Simulation summary

formula; system; functional; remark; result
gaseous MnI2; name: manganese diiodide; CCSD(T)//ωB97X-D3(BJ); "not checked against measurements; probably a little low, as the bonds to iodine come out too short"; "vertical electron affinity 1.49 eV; anion vertical detachment energy 1.51 eV"
gaseous AlH2Br; name: bromodihydridoaluminium; B2GP-PLYP-D3(BJ)//ωB97X-D3(BJ); not checked against measurements; "vertical electron affinity 0.09 eV; adiabatic electron affinity 0.66 eV; anion vertical detachment energy 1.56 eV"
gaseous GeClI; name: chloroiodogermylene; r2SCAN-D4//ωB97X-D3(BJ); "not checked against measurements; probably a little low, as the bonds to iodine come out too short"; "vertical electron affinity 1.48 eV; anion vertical detachment energy 1.86 eV"
gaseous GeBrI2; name: bromodiiodogermyl radical; ωB97M-V//ωB97X-D3(BJ); "not checked against measurements; probably a little low, as the bonds to iodine come out too short"; "vertical electron affinity 3.01 eV; anion vertical detachment energy 4.15 eV"
gaseous IrF2; name: iridium difluoride; CCSD(T)//ωB97X-D3(BJ); "not checked against measurements; includes a large, rough spin-orbit shift"; "vertical electron affinity 2.71 eV; anion vertical detachment energy 2.85 eV"
gaseous IrO2(OH); name: hydroxodioxoiridium; ωB97M-V//ωB97X-D3(BJ); "not checked against measurements; unsure, as CCSD(T) disagrees"; vertical electron affinity 1.96 eV
gaseous TiFCl2; name: dichlorofluorotitanium; CCSD(T)//ωB97X-D3(BJ); not checked against measurements; "vertical electron affinity 1.34 eV; adiabatic electron affinity 1.68 eV; anion vertical detachment energy 2.17 eV"
gaseous FeI3; name: iron triiodide; B2GP-PLYP-D3(BJ)//ωB97X-D3(BJ); "not checked against measurements; probably a little low, as the bonds to iodine come out too short"; "vertical electron affinity 3.93 eV; anion vertical detachment energy 4.32 eV"
gaseous Ni(N2); name: (dinitrogen)nickel; CCSD(T)//ωB97X-D3(BJ); not checked against measurements; "vertical electron affinity 0.42 eV; anion vertical detachment energy (the anion is in loosely held pieces) 1.20 eV"
gaseous AgI; name: silver monoiodide; CCSD(T)//ωB97X-D3(BJ); "not checked against measurements; probably a little low, as the bonds to iodine come out too short"; "vertical electron affinity 1.48 eV; anion vertical detachment energy 1.65 eV"
gaseous CClBr2I; name: dibromochloroiodomethane; r2SCAN-D4//ωB97X-D3(BJ); not checked against measurements; "vertical electron affinity 1.20 eV; adiabatic electron affinity 2.13 eV; anion vertical detachment energy 2.79 eV"
gaseous AsHI; name: hydridoiodoarsenic; ωB97M-V//ωB97X-D3(BJ); "not checked against measurements; probably a little low, as the bonds to iodine come out too short"; "vertical electron affinity 1.60 eV; anion vertical detachment energy 1.76 eV"
gaseous InO; name: indium monoxide; ωB97M-V//ωB97X-D3(BJ); "not checked against measurements; unsure, as CCSD(T) disagrees"; vertical electron affinity 1.82 eV
gaseous SiS; name: silicon monosulfide; ωB97M-V//ωB97X-D3(BJ); not checked against measurements; "vertical electron affinity 0.28 eV; adiabatic electron affinity 0.42 eV; anion vertical detachment energy 0.53 eV"
gaseous RuOI; name: iodooxoruthenium; r2SCAN-D4//ωB97X-D3(BJ); "not checked against measurements; a ground state's spin is unsure; probably a little low, as the bonds to iodine come out too short"; vertical electron affinity 1.99 eV
gaseous MoO2I; name: iododioxomolybdenum; r2SCAN-D4//ωB97X-D3(BJ); "not checked against measurements; probably a little low, as the bonds to iodine come out too short"; "vertical electron affinity 2.07 eV; anion vertical detachment energy 2.73 eV"
gaseous IrO2H; name: hydridodioxoiridium; ωB97M-V//ωB97X-D3(BJ); "not checked against measurements; unsure, as CCSD(T) disagrees"; "vertical electron affinity 1.62 eV; anion vertical detachment energy 2.42 eV"
gaseous RuI(CO)3; name: tricarbonyliodoruthenium; B2GP-PLYP-D3(BJ)//ωB97X-D3(BJ); "not checked against measurements; probably a little low, as the bonds to iodine come out too short"; "vertical electron affinity 2.97 eV; anion vertical detachment energy 3.95 eV"
gaseous Mo(EtCp)2; name: bis(ethylcyclopentadienyl)molybdenum; ωB97M-V//ωB97X-D3(BJ); not checked against measurements; "vertical electron affinity 0.32 eV; adiabatic electron affinity 0.47 eV; anion vertical detachment energy 0.60 eV"
gaseous CuO; name: copper monoxide; r2SCAN-D4//ωB97X-D3(BJ); "not checked against measurements; lacks the spin-orbit correction"; vertical electron affinity 1.61 eV
gaseous Co(tBu-dad); name: (1,4-di-tert-butyl-1,4-diazabutadiene)cobalt; B2GP-PLYP-D3(BJ)//ωB97X-D3(BJ); "not checked against measurements; a ground state's spin is unsure; not a one-electron transition, so may not be a spectrum's first strong band"; vertical electron affinity 0.35 eV
gaseous FeI(CO); name: carbonyliodoiron; PBE0-D3(BJ)//ωB97X-D3(BJ); "not checked against measurements; probably a little low, as the bonds to iodine come out too short"; "vertical electron affinity 1.18 eV; anion vertical detachment energy 1.55 eV"
gaseous MoCl3I; name: trichloroiodomolybdenum; PBE0-D3(BJ)//ωB97X-D3(BJ); "not checked against measurements; probably a little low, as the bonds to iodine come out too short"; "vertical electron affinity 2.06 eV; anion vertical detachment energy 3.39 eV"
gaseous GeClI3; name: chlorotriiodogermane; CCSD(T)//ωB97X-D3(BJ); "not checked against measurements; probably a little low, as the bonds to iodine come out too short"; "vertical electron affinity 1.50 eV; anion vertical detachment energy 2.95 eV"
gaseous CrO2Me2; name: dimethyldioxochromium; B2GP-PLYP-D3(BJ)//ωB97X-D3(BJ); not checked against measurements; vertical electron affinity 1.16 eV
gaseous WI; name: tungsten monoiodide; ωB97M-V//ωB97X-D3(BJ); "not checked against measurements; includes a large, rough spin-orbit shift; probably a little low, as the bonds to iodine come out too short"; vertical electron affinity 1.71 eV
gaseous OsMe2; name: dimethylosmium; B2GP-PLYP-D3(BJ)//ωB97X-D3(BJ); "not checked against measurements; spin-contaminated"; vertical electron affinity 0.70 eV
gaseous Cr(CO)5; name: pentacarbonylchromium; ωB97M-V//ωB97X-D3(BJ); "not checked against measurements; the double hybrid and the other functionals disagree"; vertical electron affinity 1.62 eV
gaseous AgF2; name: silver difluoride; ωB97M-V//ωB97X-D3(BJ); not checked against measurements; "vertical electron affinity 4.25 eV; adiabatic electron affinity 4.51 eV; anion vertical detachment energy 4.80 eV"
gaseous Ta(NtBu)H; name: (tert-butylimido)hydridotantalum; B2GP-PLYP-D3(BJ)//ωB97X-D3(BJ); "not checked against measurements; a ground state's spin is unsure; lacks the spin-orbit correction; spin-contaminated"; "vertical electron affinity 0.68 eV; adiabatic electron affinity 0.79 eV"
gaseous MoEtCl; name: chloro(ethyl)molybdenum; CCSD(T)//ωB97X-D3(BJ); "not checked against measurements; spin-contaminated"; vertical electron affinity 0.68 eV
gaseous i-C3F7I; name: heptafluoro-2-iodopropane; r2SCAN-D4//ωB97X-D3(BJ); not checked against measurements; "vertical electron affinity 0.38 eV; adiabatic electron affinity 2.00 eV; anion vertical detachment energy 3.13 eV"